formula & space group & functional & result \\
\hline
monoclinic SnRh$_2$La$_2$ & C2/c & r2SCAN meta-GGA & 46 component of the elastic stiffness tensor in Voigt notation 3.3 GPa \\
tetragonal Bi$_4$SnIn$_{15}$ & P4/mmm & r2SCAN+rVV10 & reflectance at a wavelength of 450 nm 82 %; reflectance at a wavelength of 550 nm 81 %; reflectance at a wavelength of 633 nm 80 %; reflectance at a wavelength of 650 nm 81 % \\
trigonal RhMnCsCl$_6$ & P312 & r2SCAN+U+rVV10 & number of 5p electrons per cesium atom in filled states 6.0; mean energy of the filled cesium 5p states measured from the valence band edge -7.15 eV; number of 3d electrons per manganese atom in filled states 5.2; mean energy of the filled manganese 3d states measured from the valence band edge -2.75 eV; number of 4d electrons per rhodium atom in filled states 7.6; mean energy of the filled rhodium 4d states measured from the valence band edge -2.08 eV \\
tetragonal Al$_2$Pd$_2$NiFeTi$_2$ & P$\bar{4}$m2 & r2SCAN meta-GGA & volume per atom 13.8 Å³ per atom \\
Pu2O2Te & I4/mmm & r2SCAN meta-GGA & volume per atom 20.3 Å³ per atom \\
tetragonal Zn$_2$PdHf$_3$ & P4mm & r2SCAN meta-GGA & ħω_p (intraband, unscreened) 2.85 eV; lowest of the three principal unscreened plasma energies 1.52 eV; lowest bulk plasmon energy 15.43 eV; total solar absorptance of an opaque surface 46 %; luminous transmittance of a 10 nm thick film 21 %; hyperbolic spectral bandwidth Δ(ħω) 0.00 eV \\
La2RuIrGe4 & Amm2 & r2SCAN meta-GGA & volume per atom 20.9 Å³ per atom \\
RbK2PdF6 & P21/c & r2SCAN shifted to the HSE06 gap & static refractive index n(0) 1.51; high-frequency dielectric constant ε$_∞$ 2.28; index of refraction n for 589 nm light 1.53; long-wavelength Δn 0.026; birefringence (λ = 589 nm) 0.025; ν$_d$ 35 \\
ScZrPd2 & P4/mmm & r2SCAN meta-GGA & Pd quadrupolar coupling constant C$_Q$ (absolute value) 3.11 MHz; highest Pd NQR frequency 0.933 MHz \\
monoclinic C$_{18}$H$_{14}$N$_4$OS & P2$_1$ & r2SCAN+rVV10 shifted to the HSE06 gap & static refractive index n(0) 1.89; high-frequency dielectric constant ε$_∞$ 3.56; index of refraction n for 589 nm light 1.97; long-wavelength Δn 0.235; birefringence (λ = 589 nm) 0.302; ν$_d$ 12 \\
orthorhombic Ga$_8$Ag$_3$Er$_3$ & Immm & r2SCAN meta-GGA & bulk modulus 92 GPa \\
monoclinic Na1 P2 Se6 V1 & C2 & HSE06 hybrid DFT & computed band gap E$_g$ 1.78 eV \\
orthorhombic ReBa$_2$O$_5$ & Pnma & r2SCAN meta-GGA & hole effective mass along b 0.85 m_0; effective mass of holes in the a direction 5.6 m_0 \\
orthorhombic Fe$_2$Ca$_2$O$_5$ & Pbam & r2SCAN+U & energy separation to the next valence band of the same spin 0.00 eV \\
monoclinic Cu$_2$CeRb$_2$Se$_4$ & C2/m & r2SCAN with spin–orbit coupling & r2SCAN gap with SOC 0.14 eV \\
rhombohedral Mg$_3$SrCs$_4$F$_{12}$ & R$\bar{3}$m & HSE06 hybrid DFT & computed lowest direct bandgap 8.96 eV; computed band gap in the presence of spin-orbit coupling 8.97 eV \\